Calculated properties

formula & case & theory & remark & initial-state Zn 1s binding-energy shift (relative to its element's mean in the defect-free film) [eV] & initial-state Zn 1s binding-energy shift (relative to the same atom without the defect) [eV] \\
\hline
amorphous In-Ga-Zn oxide (In:Ga:Zn = 2:3:1) & Zn atom (bonded to 4 O; 3.66 Å from the defect) at interstitial H (charge +1; as a hydroxyl; nearest metals Ga at 2.4 Å, Ga at 2.7 Å, In at 2.7 Å, Zn at 2.8 Å and Ga at 2.9 Å) & r²SCAN & not checked against measurements; a learned potential made the glass; without the cell's charged background, about 0.2 eV higher per unit of positive charge; with the core hole its sign may differ & 0.27 & 0.00 \\